Compound & Symmetry & System & Functional & Remark & Specific surface energy [J/m²] \\
\hline
rhombohedral CaPdCuGa & R3m, rhombohedral & (11-20) face, 4.3 Å thick & r²SCAN+SOC & doubtful: it includes the strain energy of another functional's geometry & 1.05 \\
MoIr3Al2 & P4/mmm & (110) surface, 6.1 Å film & MACE-MPA-0 (machine-learned potential) & - & 2.46 \\
trigonal Pt$_{3}$Bi$_{4}$Te$_{2}$ & P31m, trigonal & (10-10) face, 18.3 Å thick & PET-OMat-S (machine-learned potential) & - & 0.50 \\
orthorhombic SrSnO$_{3}$ & Cmcm, orthorhombic & (110) face, 6.1 Å thick & rigid-ion Morse (force field) & - & 1.50 \\
SrZn2GeSi & I4mm & (100) surface, 6.5 Å film & PET-OMAD-S (machine-learned potential) & - & 0.86 \\
cubic NbNi$_{2}$Sn & Fm-3m, cubic & (110) face, 13.0 Å thick & HSE06 hybrid DFT & doubtful: it includes the strain energy of another functional's geometry & 1.70 \\
monoclinic Mg$_{2}$GaGe & P2$_{1}$/m, monoclinic & (010) face, 6.0 Å thick & HSE06 hybrid DFT & doubtful: it includes the strain energy of another functional's geometry & 0.78 \\
tetragonal GaSn$_{2}$Sb & I-42d, tetragonal & (110) face, 6.7 Å thick & HSE06 hybrid DFT & doubtful: it includes the strain energy of another functional's geometry & 0.57 \\
orthorhombic CaMgNi$_{2}$In$_{4}$ & Amm2, orthorhombic & (010) face, 8.4 Å thick & DFT (PBEsol) & - & 1.10 \\
VCr7 & I4/mmm & (100) surface, 4.0 Å film & r2SCAN meta-GGA & - & 3.42 \\
monoclinic ZrTaW$_{2}$C$_{4}$ & P2$_{1}$/m, monoclinic & (010) face, 6.2 Å thick & HSE06 hybrid DFT & doubtful: it includes the strain energy of another functional's geometry & 3.10 \\
monoclinic FeCo$_{2}$ & C2/m, monoclinic & (001) face, 4.0 Å thick & PET-OMat-S (machine-learned potential) & - & 2.24 \\
monoclinic Sc$_{4}$CN & C2/m, monoclinic & (010) face, 6.5 Å thick & DFT (PBEsol) & - & 1.93 \\
tetragonal Cd$_{5}$SSe$_{4}$ & I-4m2, tetragonal & (100) face, 8.5 Å thick & SCAN+rVV10 & doubtful: it includes the strain energy of another functional's geometry & 0.45 \\
orthorhombic Mn$_{2}$GeO$_{4}$ & Pbam, orthorhombic & (010) face, 4.6 Å thick & r2SCAN meta-GGA & not the ground state & 1.18 \\
tetragonal CrRu$_{5}$Si$_{4}$ & P4/mmm, tetragonal & (110) face, 8.2 Å thick & r2SCAN meta-GGA & not the ground state & 1.98 \\
orthorhombic Ca$_{3}$RhCu & Pmmn, orthorhombic & (001) face, 6.5 Å thick & PET-OMat-S (machine-learned potential) & - & 0.47 \\
tetragonal ScFeSi & P4/nmm, tetragonal & (100) face, 7.8 Å thick & PET-OMat-S (machine-learned potential) & - & 1.94 \\
tetragonal GaAl$_{4}$P$_{2}$As$_{3}$ & I-4m2, tetragonal & (100) face, 7.9 Å thick & DFT-LDA & doubtful: it includes the strain energy of another functional's geometry & 0.93 \\
tetragonal Ti$_{2}$Nb$_{5}$Mo & I4/mmm, tetragonal & (100) face, 4.6 Å thick & DFT (PBEsol) & - & 2.25 \\
K2Pd3Te4 & Fmmm & (001) surface, 6.7 Å film & HSE06 hybrid DFT & - & 0.06 \\
NaOsO3 & Pnma & (100) surface, 8.0 Å film & DFT (PBEsol) & - & 1.28 \\
rhombohedral Pt$_{2}$NiAl$_{4}$ & R-3m, rhombohedral & (10-10) face, 4.8 Å thick & DFT (PBEsol) & - & 1.78 \\
hexagonal Mg$_{3}$Ir$_{2}$CuIn$_{3}$ & P-62m, hexagonal & (10-10) face, 19.8 Å thick & PET-MAD-S 1.6 (machine-learned potential) & - & 1.39 \\
CaRhNiSi2 & I-4m2 & (100) surface, 5.9 Å film & r²SCAN+rVV10 & - & 1.76 \\
monoclinic Pb$_{3}$S$_{2}$Se & C2/c, monoclinic & (010) face, 19.0 Å thick & optB86b-vdW & doubtful: it includes the strain energy of another functional's geometry & 0.59 \\
rhombohedral Sc$_{4}$Zn$_{3}$Al & R-3m, rhombohedral & (11-20) face, 4.7 Å thick & r2SCAN meta-GGA & - & 1.45 \\
tetragonal Ta$_{8}$V & I4/mmm, tetragonal & (110) face, 13.8 Å thick & r²SCAN+SOC & doubtful: it includes the strain energy of another functional's geometry & 2.54 \\
KInTe2 & I4/mcm & (100) surface, 17.1 Å film & r2SCAN meta-GGA & - & 0.20 \\
CdZn2S2Te & P3m1 & (11-20) surface, 8.1 Å film & WC & doubtful: it includes the strain energy of another functional's geometry & 0.38 \\
hexagonal MgSn$_{5}$ & P-62m, hexagonal & (10-10) face, 4.9 Å thick & DFT (PBEsol) & - & 0.47 \\
orthorhombic Cs$_{2}$AgNbS$_{4}$ & Fddd, orthorhombic & (010) face, 17.6 Å thick & r2SCAN meta-GGA & - & 0.23 \\